DFT results

Zn2SSe (space group P-4m2, No. 115) by PET-MAD-S 1.6 (machine-learned potential) → minimum optical phonon frequency ω_min at the Γ point (imaginary modes negative) 65.83 cm⁻¹
Mo2GaC MAX phase (space group P63/mmc), +2% biaxial strain in the (0001) plane by DFT-r2SCAN → minimum optical phonon frequency ω_min at the Γ point (imaginary modes negative) 83.94 cm⁻¹
Y3Ag2Al (space group P-3m1, No. 164) by PET-OMAD-S (machine-learned potential) → minimum optical phonon frequency ω_min at the Γ point (imaginary modes negative) 58.45 cm⁻¹
ZrTiGeSi3 (space group C2, No. 5) by PET-OMat-S (machine-learned potential) → minimum optical phonon frequency ω_min at the Γ point (imaginary modes negative) 131.9 cm⁻¹
beta-HfMo2O8 (space group C2/c), +2% biaxial strain in the (001) plane, other dimensions held by DFT-HSE06 → minimum optical phonon frequency ω_min at the Γ point (imaginary modes negative) 69.06 cm⁻¹
SrRhO6I (space group P312, No. 149) by BLYP → minimum optical phonon frequency ω_min at the Γ point (imaginary modes negative) 110.7 cm⁻¹
TlHBr (space group Immm, No. 71) by GAM → minimum optical phonon frequency ω_min at the Γ point (imaginary modes negative) 21.28 cm⁻¹, ε_∞ (isotropic average) 3.535, mean long-wavelength refractive index 1.880
MoPt (space group Pmma), -1% uniaxial strain along [001] by DFT-r2SCAN → minimum optical phonon frequency ω_min at the Γ point (imaginary modes negative) 97.66 cm⁻¹
dhcp Pd, [11-20] axis strained by +1.6%, remaining dimensions unchanged by GFN1-xTB (tight binding) → minimum optical phonon frequency ω_min at the Γ point (imaginary modes negative) 38.27 cm⁻¹
TaMnCoAl (space group F-43m, No. 216) by PET-OMat-S+D3(BJ) (machine-learned potential) → minimum optical phonon frequency ω_min at the Γ point (imaginary modes negative) 210.1 cm⁻¹, average lattice thermal conductivity at 300 K 29.17 W/mK, isotropic average of the lattice thermal conductivity tensor at 300 K in the absence of isotopic disorder 29.17 W/mK
InAsS (space group P21/m), +0.8% uniaxial strain along [100] by DFT-PBEsol → minimum optical phonon frequency ω_min at the Γ point (imaginary modes negative) 25.25 cm⁻¹
Si3Ge2Sn (space group P3m1) by DFT-r2SCAN → minimum optical phonon frequency ω_min at the Γ point (imaginary modes negative) 40.46 cm⁻¹
Na2CaHfTe4 (space group P2/m, No. 10), (001) plane strained biaxially by -1.6% by DFT-HSE06 → minimum optical phonon frequency ω_min at the Γ point (imaginary modes negative) 49.19 cm⁻¹
HfTaZnGa (space group I-4m2) by DFT-HSE06 → minimum optical phonon frequency ω_min at the Γ point (imaginary modes negative) 103.8 cm⁻¹
Y2RuCoZn (space group Imm2, No. 44) by PET-OMat-S (machine-learned potential) → minimum optical phonon frequency ω_min at the Γ point (imaginary modes negative) 99.87 cm⁻¹
VMnGa (space group I4mm, No. 107), [001] axis strained by +1.5%, remaining dimensions unchanged by DFT-HSE06 → minimum optical phonon frequency ω_min at the Γ point (imaginary modes negative) 189.4 cm⁻¹
CsRbLi4AsP (space group Pmm2) by DFT (LDA) → minimum optical phonon frequency ω_min at the Γ point (imaginary modes negative) 43.98 cm⁻¹
LiFeF6 (space group R-3, No. 148), [0001], [11-20] shear strain component = +3.6% by DFT-HSE06 → minimum optical phonon frequency ω_min at the Γ point (imaginary modes negative) 68.66 cm⁻¹
CdO (space group I4/m, No. 87) by DFT-r2SCAN → minimum optical phonon frequency ω_min at the Γ point (imaginary modes negative) 34.14 cm⁻¹, average lattice thermal conductivity at 300 K 3.649 W/mK, lattice thermal conductivity κ_⊥ (normal to c) at 300 K 3.386 W/mK, lattice thermal conductivity κ_L along c at 300 K 4.176 W/mK, isotropic average of the lattice thermal conductivity tensor at 300 K in the absence of isotopic disorder 3.694 W/mK
BaAl2PbO6 (space group R-3, No. 148) by MACE-MPA-0 (machine-learned potential) → minimum optical phonon frequency ω_min at the Γ point (imaginary modes negative) 62.48 cm⁻¹
Pb2GeSn (space group R-3m, No. 166) by DFT-r2SCAN → minimum optical phonon frequency ω_min at the Γ point (imaginary modes negative) 21.38 cm⁻¹
TiNiCo4 (space group F-43m) by EAM (force field) → minimum optical phonon frequency ω_min at the Γ point (imaginary modes negative) -43.92 cm⁻¹
B-Ta2O5 (space group C2/c), at 3 GPa by DFT-r2SCAN → minimum optical phonon frequency ω_min at the Γ point (imaginary modes negative) 86.29 cm⁻¹, ε_∞ (isotropic average) 5.172, mean long-wavelength refractive index 2.274; vs measured: Ta2O5 (phase not stated) at ambient pressure: electronic permittivity = 4.84 (refractive index squared), refractive index = 2.28 (at 400 nm)
La2Cu2GeSi (space group P4mm, No. 99) by DFT-PBEsol → minimum optical phonon frequency ω_min at the Γ point (imaginary modes negative) 80.24 cm⁻¹, basal-plane resistivity due to electron-phonon scattering at 300 K 48.81 μΩ·cm, e-ph resistivity at 300 K (I ∥ c) 188.7 μΩ·cm, electron-phonon coupling constant λ 0.357, conduction-electron mean free path at 300 K 4.956 nm